the gas-phase ion-pair formation e⁻ + Hf(NMe2)3(OMe) → Hf(NMe2)3⁺ + OCH3⁻ + e⁻
functional: ωB97M-V//ωB97X-D3(BJ)
remark: not checked against measurements
thermodynamic threshold (T = 0 K): 9.07 eV

NbSi₂ film grown by thermal ALD from sequential NbBr₅ and Si₃H₈ exposures, in that order, on Si-terminated NbSi₂(101̄2), doses: 10 Pa for 2 s then 100 Pa for 10 s, with 5 s purges
functional: a mean-field microkinetic model on r2SCAN+rVV10//rev-vdW-DF2 (worse than guessing on published processes)
remark: this model missed its lab check; some by-products' volatility is assumed; saturation is unsure, as dense layers rebuild the surface; no growth of NbSi2; that may be false, as this functional puts deposition too far uphill
net growth per cycle (GPC) of Nb at 100 °C: 0.00 atoms/nm²
net growth per cycle (GPC) of Si at 100 °C: 0.00 atoms/nm²

reaction of HF with Ge(OH)(SiH₃)₃ in water to give GeF(OH)(SiH₃)₂ and SiH₄, undissociated molecules at 1 mol/L in pure water, no explicit solvent
functional: PBE0-D3(BJ)/SMD//B3LYP-D4
remark: checked against only a few measurements; the continuum hydrates HF too weakly
Gibbs free energy of reaction at 25 °C: -38.2 kJ mol⁻¹

Langmuir–Hinshelwood reaction between Mo(NH₂)(OH)* and H* giving Mo(NH₂)* and H₂O* on Mo/N-terminated beta-Mo₂N(001)
functional: RPBE//rev-vdW-DF2
remark: the program warned about an electronic state; a much lower path may exist
activation energy E_a (reference: reactants adsorbed separately): 2.39 eV

a-InGaZnO₄ (low density, 5.53 g/cc), O atom (bonded to 2 In, 1 Ga and 1 Zn at 1.88 to 2.35 Å), defect-free, quenched sample 7
functional: HSE06 on r2SCAN geometries
remark: such values missed their lab check; a learned potential made the glass
NQCC C_Q for ¹⁷O: -2.65 MHz

gas-phase reaction [BiBr3]2 → 2 BiBr3
functional: CCSD(T)//PBE0-D3(BJ)
remark: not checked against measurements
enthalpy change of dissociation at 298 K: 47.1 kJ mol⁻¹

wurtzite AlN with Mg on 25% of the cation sites and Ta on 12.5% of the cation sites, stress-free, one quasi-random Al30Mg12Ta6N48 cell
functional: r2SCAN+rVV10
crystallographic density: 4.369 g/cm^3
effective polar phonon frequency perpendicular to the c axis: 611 1/cm
effective polar phonon frequency for E ∥ c: 537 1/cm

rutile GeO₂ (P4₂/mnm, no. 136), nitrogen substituting for oxygen next to an oxygen monovacancy (N_{O}–V_{O}), in its lowest form at each charge
functional: hybrid DFT (HSE06)
remark: not checked against measurements
(2+/+) level relative to the valence band maximum: 1.27 eV
pressure coefficient of the (+2/+1) transition level relative to the valence band maximum: -7 meV/GPa
pressure coefficient of the depth of the (+2/+1) charge transition level below the conduction band edge: 59 meV/GPa

amorphous GaZnO_x (Ga/Zn = 2/1), O atom (bonded to 3 Ga; 2.52 Å from the defect) at interstitial H (charge +1; as a hydroxyl; nearest metals Ga at 2.2 Å, Ga at 2.3 Å, Ga at 2.6 Å, Ga at 2.8 Å and Ga at 3.4 Å)
functional: HSE06 on r2SCAN geometries
remark: such values missed their lab check; a learned potential made the glass
NQCC C_Q for ¹⁷O: 5.11 MHz

the gas-phase dissociative ionization e⁻ + SiF2(OEt) → SiF2⁺ + OEt + 2 e⁻
functional: r2SCAN-D4//ωB97X-D3(BJ)
remark: not checked against measurements; a structure keeps a stray imaginary mode
thermodynamic threshold (T = 0 K): 13.41 eV

Σ59 (3 3 10)[1-10] symmetric tilt grain boundary in bcc Ta
functional: DFT (PBEsol)
remark: not checked against measurements; may depend on the cell's size
interfacial work of separation: 4.60 J/m²

chlorinated monoclinic HfO2(-111), with 9.2 Cl per nm², reaction Hf* + 4 Cl* + 3 C2H6(g) → Hf vacancy + HfCl(C2H5)3(g) + 3 HCl(g) at a top Hf atom (originally bonded to 4 O and 3 Cl), 1.31 nm² cell
functional: ωB97M-V//r2SCAN+rVV10
remark: r2SCAN+rVV10 missed its lab check on which materials etch; includes the strain of a crowded layer; may include a rearrangement of the surface
net reaction energy per atom removed: 8.48 eV

4H-SiC, tungsten interstitial (Wᵢ)
functional: G₀W₀@r2SCAN + r2SCAN relaxation energies
remark: a lower state may be missing; spin-orbit coupling matters here, and is left out; less sure for a partly filled d or f shell; an unsure finite-size correction; the host's gap may be too narrow; not converged with the cell's size; not checked against measurements
(3+/2+) level relative to the valence band maximum: 0.72 eV

gas-phase oxidative-addition pathway from Ir(CH₂CHCH₂)(CO)₃ + H₂O to IrH(CH₂CHCH₂)(OH)(CO)₃
functional: ωB97X-D3(BJ)
entropy change of the reaction at 298 K and 1 bar: -137.6 J/(mol K)
ΣZPE(products) − ΣZPE(reactants): 1.9 kJ mol⁻¹

the aqueous cleavage of the B-O bond of B(OH)2-OB(OH)2 (a cluster model of B2O3) by water, 3 further explicit waters, in pure water, associative path
functional: ωB97M-V/SMD//B3LYP-D4
remark: this method missed its lab check; the change with temperature is unreliable
Gibbs free energy barrier at 80 °C (largest rise from the reactants or any preceding minimum): 57.9 kJ mol⁻¹
log10 of the reaction rate per bond in 1/s from the Eyring equation for pure water at 80 °C: 4.3
Gibbs free energy barrier at 160 °C (largest rise from the reactants or any preceding minimum): 71.9 kJ mol⁻¹
log10 of the reaction rate per bond in 1/s from the Eyring equation for pure water at 160 °C: 4.3

first intermediate in the aqueous cleavage of the Si-O bond of Si(OH)3-OH by HF with H3PO4, 3 further explicit waters, etchant at 1 mol/L, its parts already together, associative path; at this point: adduct
functional: ωB97M-V/SMD//B3LYP-D4
Wiberg bond order (WBO) of the silicon–oxygen bond to the leaving group: 0.66
q_IAO(central Si): 1.93 e
IAO partial charge of the leaving oxygen atom: -0.88 e
Si–F Wiberg index for the newly created bond: 0.48

bare Co(0001) surface, Cl atom (bonded to 3 Co of the surface; one of 2 alike) of reacted Cl2 (split into 2 × Cl (on Co)), coverage 1.19 per nm²
functional: r2SCAN ΔSCF on r2SCAN+rVV10 geometries
remark: other products may be lower
BE(Cl 2p3/2) relative to the Fermi edge with single-line experimental calibration: 198.67 eV

TS(WF₆ + Si₂H₆ → W(SiH₃)F₅ + SiH₃F, gas-phase silylation), singlet path
functional: ωB97X-D3(BJ)
W-F distance (breaking bond): 2.01 Å
breaking-bond W-F MBO: 0.61
r_Si–Si (bond being broken): 2.52 Å
Mayer bond order of the breaking Si-Si bond: 0.65
length of the forming W–Si bond: 2.94 Å
Mayer bond order of the incipient W···Si bond: 0.39

reaction Ru(C2H5)Cp(CO)2* + O* → Ru(cyclo[CCHCHCHCH])(C2H5)(CO)2* + OH* on Ru(0001) precovered with 5.0 O per nm², 1.59 nm² cell
functional: r2SCAN+rVV10//rev-vdW-DF2
remark: the same calculation in rev-vdW-DF2 missed its lab check on clean surfaces' barriers
activation energy E_a (reference: reactants adsorbed separately): 0.96 eV

amorphous oxide with a metal composition of In:Ga:Zn = 5:1:3, O atom (bonded to 3 In and 1 Zn; to 3 In without the defect; 2.53 Å from the defect) at interstitial H (charge -1; as H on metal; nearest metals In at 2.0 Å, In at 2.1 Å, In at 2.3 Å, Zn at 2.8 Å and Ga at 3.4 Å)
functional: DFT (r2SCAN)
remark: not checked against measurements; a learned potential made the glass; usually not the lowest form at this charge; without the cell's charged background, about 0.2 eV higher per unit of positive charge; with the core hole its sign may differ
initial-state O 1s core-level binding energy shift relative to the O average in the defect-free film: -0.53 eV
initial-state oxygen 1s core-electron binding energy minus that of the same atom without the defect: 0.06 eV

B2 MgAu, r2SCAN structure
functional: DFT (r2SCAN)
Sharvin conductance per unit area through the (001) plane: 0.818 ×10¹⁵ S/m²
Sharvin conductance per unit area through the (110) plane: 0.852 ×10¹⁵ S/m²
Sharvin conductance per unit area through the (111) plane: 0.897 ×10¹⁵ S/m²

gaseous Zn(MeCp)⁺, singlet, cation of: (methylcyclopentadienyl)zinc
functional: PBE0-D3(BJ)//ωB97X-D3(BJ)
E(triplet) − E(singlet): 0.20 eV

isolated neutral Co–Br diatomic system, lowest electronic state found, head-on collision, by centre-of-mass energy
functional: scalar-relativistic r2SCAN
remark: not checked against measurements
distance of closest approach r_0 at E = 300 eV: 0.793 Å
distance of closest approach r_0 at E = 1000 eV: 0.570 Å
distance of closest approach r_0 at E = 3000 eV: 0.3961 Å

isolated neutral He–Mn diatomic system, lowest electronic state found, classical scattering by the repulsive part of the potential, by centre-of-mass energy
functional: scalar-relativistic r2SCAN
remark: not checked against measurements
elastic momentum-transfer cross section Q_m at 100 eV: 1.19 Å²
elastic momentum-transfer cross section Q_m at 300 eV: 0.563 Å²
elastic momentum-transfer cross section Q_m at 1000 eV: 0.221 Å²
elastic momentum-transfer cross section Q_m at 3000 eV: 0.0742 Å²

isolated neutral Ga–I diatomic system, lowest electronic state found, head-on collision, by centre-of-mass energy
functional: scalar-relativistic Hartree-Fock
remark: not checked against measurements
distance of closest approach r_0 at E = 1 eV: 1.975 Å
distance of closest approach r_0 at E = 3 eV: 1.878 Å
distance of closest approach r_0 at E = 10 eV: 1.682 Å
distance of closest approach r_0 at E = 30 eV: 1.434 Å
distance of closest approach r_0 at E = 100 eV: 1.138 Å
distance of closest approach r_0 at E = 300 eV: 0.897 Å

amorphous In-Ga oxide (In:Ga = 3:1), O atom (neighbours Ga at 1.84 Å (which has 4 O), In at 2.08 Å (5 O), In at 2.13 Å (5 O); 2.16 Å from the defect) at an O vacancy (charge +2; the missing O was bonded to 4 In; nearest metals In at 2.3 Å, In at 2.3 Å, In at 2.5 Å, In at 3.0 Å and In at 3.2 Å)
functional: r2SCAN ΔSCF
remark: not checked against measurements; a learned potential made the glass; includes a lasting rearrangement of the glass; without the cell's charged background, about 0.2 eV higher per unit of positive charge
O 1s XPS binding energy shift vs. the mean over O atoms in the defect-free film: 0.82 eV

W-site-doped 2H-WSe₂ (P63/mmc) with an atomic ratio Ta/(W + Ta) of 2% (3.2×10²⁰ cm⁻³), bulk layered crystal, periodic array of neutral dopants, at the undoped r2SCAN+rVV10 lattice, no spin-orbit coupling
functional: LAK on r2SCAN+rVV10 geometries
remark: not checked against measurements
Fermi level depth below the valence band maximum (undoped host, rigid-band approximation, same hole concentration): 0.207 eV
density of states at the Fermi energy for a rigid-band model of the pristine host with equal hole density: 2.4e+21 per eV per cm³

BAs (F4̄3m, no. 216), coherent (111) twin boundary, a rotation twin, under 2% tensile biaxial strain in the plane
functional: DFT (r2SCAN)
remark: not checked against measurements
planar fault energy: 39.0 mJ/m²

bare Cu(111) versus amorphous SiO2 with 4.1 OH per nm², initial uptake of tetrakis(ethylmethylamido)hafnium after the inhibitor bis(dimethylamino)dimethylsilane (100 Pa; a full layer wherever it stays), precursor at 10 Pa
functional: transition-state theory on rev-vdW-DF2//r2SCAN+rVV10 (no better than guessing on published processes)
remark: this method missed its lab check on sticking probabilities; first steps on ideal surfaces, not a film's selectivity; one patch of a glass that a learned potential made; the slab has a lower form; this approach missed its lab check on selectivity; uptake on Cu(111) may be too high; uptake on SiO2 is rough
log10 of the uptake rate ratio of Cu(111) to SiO₂ at 150 °C: 15.6
log10 of the uptake rate ratio of Cu(111) to SiO₂ at 250 °C: 14.5

the gas-phase dissociative ionization e⁻ + InMe3(OH2) → InMe2(OH2) + CH3⁺ + 2 e⁻
functional: CCSD(T)//ωB97X-D3(BJ)
remark: not checked against measurements
thermodynamic threshold (T = 0 K): 12.63 eV

gas-phase dissociation SbH2(SMe)⁺ → SbH(SMe) + H⁺
functional: ωB97M-V//ωB97X-D3(BJ)
remark: not checked against measurements
ΔE of dissociation at 0 K: 7.57 eV

reaction 3 Ir(EtCp)(cod)(g) + 5/3 Si3H8(g) → Ir3Si5(s) + 3 cyclo[C(CHCH3)CHCHCHCH](g) + 3 CHCCCH(g) + 6 C2H2(g) + 103/6 H2(g), cod: 1,5-cyclooctadiene
functional: r2SCAN+rVV10//rev-vdW-DF2
remark: this method missed its lab check, putting depositions too far uphill
ΔE_rxn (electronic): 28.38 eV
free energy change of the reaction at 200 °C, 1 bar of each gas: 7.78 eV
free energy change of the reaction at 300 °C, 1 bar of each gas: 4.22 eV
free energy change of the reaction at 400 °C, 1 bar of each gas: 0.61 eV